Calculated properties

[optB88-vdW] BiSb3Se3 (R-3m): density of states within about 0.4 eV of the Fermi level = 0.100 states/eV per atom
[DFT (PBEsol)] V3S (I-42m): density of states within about 0.4 eV of the Fermi level = 0.834 states/eV per atom
[r2SCAN+D3(BJ)] C4N5S3 (P-1, #2), -1% biaxial strain in the (100) plane: density of states within about 0.4 eV of the Fermi level = 0.185 states/eV per atom, energy relative to the unstrained cell = 0.273 meV/atom, mean in-plane stress, positive in tension = -0.265 GPa
[vdW-DF-cx] Rh4Ni3PtGe4 (P-43m, #215): density of states within about 0.4 eV of the Fermi level = 0.466 states/eV per atom